1. V21C20H (C2/m, #12): r²SCAN volume 8.9 Å³ per atom